## amorphous InGaZnO4 of low density (5.24 g/cm³), Ga atom (bonded to 4 O and 1 H; to 4 O without the defect; 1.85 Å from the defect) at an O vacancy holding two H (charge +2; as one H on metal and a hydroxyl; the missing O was bonded to 2 Ga and 1 Zn; nearest metals Ga at 1.9 Å, Ga at 1.9 Å, Zn at 2.6 Å, In at 3.6 Å and Ga at 3.8 Å)
HSE06 on r2SCAN geometries results
remark: such values missed their lab check; a learned potential made the glass
C_Q (e²qQ/h) of ⁷¹Ga: 27.8 MHz